r2SCAN predicts that GeSi11 in Fmm2 has a unit cell dimension a of 3.858 Å, a b-axis lattice constant of 9.422 Å and a unit-cell parameter c of 28.37 Å. r2SCAN gives aluminum incorporated on the germanium sublattice (Al_{Ge}) in La4GeTe3 in Cmmm (1 in 4) a unit cell dimension a of 9.190 Å, a b-axis lattice constant of 12.94 Å, a unit-cell parameter c of 4.554 Å, an avg. dopant–NN distance (6 neighbors) of 3.146 Å and a change in average atomic volume of 0.582 %. r2SCAN gives Cd3InGaO6 in R3m a unit cell dimension a of 3.451 Å and a unit-cell parameter c of 44.78 Å. r2SCAN predicts that Na2Li2SrP2 in R-3m has a unit cell dimension a of 4.451 Å and a unit-cell parameter c of 25.54 Å. r2SCAN gives LaPt2ZnSi in P4/nmm a unit cell dimension a of 4.239 Å, a unit-cell parameter c of 10.47 Å, a mass density of 10.99 g/cm^3, a mean nearest-neighbor separation of 2.621 Å and a shortest interatomic distance of 2.416 Å. r2SCAN+D3(BJ) predicts that lead incorporated on the tin sublattice (Pb_{Sn}) (site 1 of 2) in Mg3Sn2ZnO6 in Pm (1 in 4) has a unit cell dimension a of 3.748 Å, a b-axis lattice constant of 4.121 Å, a unit-cell parameter c of 9.860 Å, an avg. dopant–NN distance (4 neighbors) of 2.413 Å and a change in average atomic volume of 0.763 %. r2SCAN predicts that Pb5SnS3Se3 in Pm has a unit cell dimension a of 7.451 Å, a b-axis lattice constant of 4.274 Å and a unit-cell parameter c of 10.53 Å. r2SCAN predicts that nickel incorporated on the palladium sublattice (Ni_{Pd}) in NbPdSi in Pnma (1 in 8) has a unit cell dimension a of 6.432 Å, a b-axis lattice constant of 3.743 Å, a unit-cell parameter c of 7.407 Å, an avg. dopant–NN distance (4 neighbors) of 2.362 Å and a change in average atomic volume of -1.328 %. r2SCAN+D3(BJ) predicts that arsenic incorporated on the tellurium sublattice (As_{Te}) (next to 2 Ga and 1 In) in In4Ga2Te3Se3 in Cm (1 in 9) has a unit cell dimension a of 20.52 Å, a b-axis lattice constant of 4.079 Å, a unit-cell parameter c of 9.630 Å, an avg. dopant–NN distance (3 neighbors) of 2.475 Å and a change in average atomic volume of -1.699 %. r2SCAN gives rhenium incorporated on the titanium sublattice (Re_{Ti}) in Ti3Se4 in P6_3/m (1 in 12) a unit cell dimension a of 9.787 Å, a unit-cell parameter c of 3.575 Å, an avg. dopant–NN distance (6 neighbors) of 2.587 Å and a change in average atomic volume of -1.428 %. HSE06 predicts that CsRb3Cu2As2 in Pm has a unit cell dimension a of 6.422 Å, a b-axis lattice constant of 6.299 Å, a unit-cell parameter c of 6.866 Å and an angle β between the conventional lattice vectors a and c of 108.9 °. r2SCAN predicts that YTiVIr2 in F222 has a unit cell dimension a of 5.973 Å, a b-axis lattice constant of 5.977 Å, a unit-cell parameter c of 10.38 Å, a mass density of 10.26 g/cm^3, a mean nearest-neighbor separation of 2.638 Å and an avg. distance from Y to its 16 NNs of 3.299 Å. r2SCAN gives MnPt4PdAs in P4/mmm a unit cell dimension a of 3.948 Å and a unit-cell parameter c of 7.070 Å. r2SCAN predicts that Y2PdGa7 in P4mm has a unit cell dimension a of 4.177 Å and a unit-cell parameter c of 10.77 Å. r2SCAN+D3(BJ) gives niobium incorporated on the hafnium sublattice (Nb_{Hf}) (site 2 of 4) in Hf4S5Se3 in P3m1 (1 in 12) a unit cell dimension a of 3.658 Å, a unit-cell parameter c of 24.01 Å, an avg. dopant–NN distance (6 neighbors) of 2.570 Å and a change in average atomic volume of -0.966 %. r2SCAN predicts that Cl substituting for B in YRh3B2 in P6/mmm (1 in 12) has a unit cell dimension a of 5.400 Å, a unit-cell parameter c of 3.243 Å and a change in average atomic volume of 4.053 %. r2SCAN predicts that Au substituting for Pt (site 1 of 4) in CoPt4Ni3Si8 in Pm (1 in 8) has a unit cell dimension a of 5.349 Å, a b-axis lattice constant of 3.472 Å, a unit-cell parameter c of 11.65 Å, an avg. dopant–NN distance (10 neighbors) of 2.657 Å and a change in average atomic volume of 0.713 %. PBEsol predicts that SrZnF4 in C2/c has a unit cell dimension a of 7.692 Å, a b-axis lattice constant of 11.62 Å and a unit-cell parameter c of 5.439 Å. r2SCAN gives antimony incorporated on the germanium sublattice (Sb_{Ge}) in La2Rh3Ge in P6_3/mmc (1 in 6) a unit cell dimension a of 5.689 Å, a unit-cell parameter c of 8.235 Å, an avg. dopant–NN distance (6 neighbors) of 2.737 Å and a change in average atomic volume of 1.155 %. r2SCAN gives Se substituting for P (site 4 of 7) in Al6BP7 in R3m (1 in 21) a unit cell dimension a of 3.797 Å, a unit-cell parameter c of 65.45 Å, an avg. dopant–NN distance (4 neighbors) of 2.498 Å and a change in average atomic volume of 0.387 %. HSE06 gives bismuth incorporated on the silicon sublattice (Bi_{Si}) in Sr-hardystonite (distrontium zinc disilicate) (1 in 8) a unit cell dimension a of 8.050 Å, a unit-cell parameter c of 5.285 Å, an avg. dopant–NN distance (4 neighbors) of 2.073 Å and a change in average atomic volume of 2.829 %. r2SCAN gives La5Ag2Zn in I4/mcm a unit cell dimension a of 8.657 Å and a unit-cell parameter c of 12.47 Å. PBEsol predicts that UNi2P2 in I4/mmm has a unit cell dimension a of 3.709 Å and a unit-cell parameter c of 9.851 Å. HSE06 gives sulfur incorporated on the oxygen sublattice (S_{O}) (4-fold site) in BaCa2MgSi2O8 in P-3 (4.17% S) a unit cell dimension a of 5.493 Å, a unit-cell parameter c of 6.861 Å, a mean distance between the dopant and the closest atom of 2.079 Å and a change in average atomic volume of 4.036 %. r2SCAN predicts that MoSn2O6 in P4_2/mnm has a unit cell dimension a of 4.723 Å, a unit-cell parameter c of 9.621 Å, a mass density of 6.645 g/cm^3, a mean nearest-neighbor separation of 2.032 Å and a shortest interatomic distance of 2.004 Å. r2SCAN predicts that manganese incorporated on the vanadium sublattice (Mn_{V}) (site 1 of 3) in V6MoRu in P4/mmm (1 in 24) has a unit cell dimension a of 4.222 Å, a unit-cell parameter c of 5.995 Å, an avg. dopant–NN distance (8 neighbors) of 2.555 Å and a change in average atomic volume of -0.608 %. r2SCAN gives tin incorporated on the antimony sublattice (Sn_{Sb}) in Y2Pd6Sb3 in P31m (1 in 9) a unit cell dimension a of 7.661 Å, a unit-cell parameter c of 4.451 Å, an avg. dopant–NN distance (5 neighbors) of 2.599 Å and a change in average atomic volume of -0.104 %. r2SCAN predicts that Hg2Zn2STe3 in Cm has a unit cell dimension a of 16.19 Å, a b-axis lattice constant of 4.370 Å and a unit-cell parameter c of 7.528 Å. r2SCAN gives germanium incorporated on the silicon sublattice (Ge_{Si}) (6-fold site) in benitoite-type BaSi4O9 (1 in 8) a unit cell dimension a of 6.556 Å, a unit-cell parameter c of 9.485 Å, an avg. dopant–NN distance (6 neighbors) of 1.875 Å and a change in average atomic volume of 2.460 %. PBEsol predicts that NaCdP in F-43m has a unit cell dimension a of 6.329 Å, a mass density of 4.360 g/cm^3, a mean nearest-neighbor separation of 2.740 Å and an avg. distance from P to its 8 NNs of 2.740 Å. r2SCAN gives copper incorporated on the iron sublattice (Cu_{Fe}) (next to 4 Co, 4 Fe, 2 Ni and 2 Pt) in Fe4CoPtNi2 in Pmm2 (1 in 16) (remark: doubtful: the cells may differ in a second way, such as a distortion that only some of them made, so their differences needn't come from the stated change) a unit cell dimension a of 3.432 Å, a b-axis lattice constant of 3.790 Å, a unit-cell parameter c of 7.406 Å, an avg. dopant–NN distance (12 neighbors) of 2.575 Å and a change in average atomic volume of 0.271 %. PBEsol predicts that Sb substituting for Mo (site 3 of 3) in W3Mo3Cr2N8 in P3m1 (16.7% Sb) has a unit cell dimension a of 2.818 Å, a unit-cell parameter c of 22.75 Å and a change in average atomic volume of 3.673 %.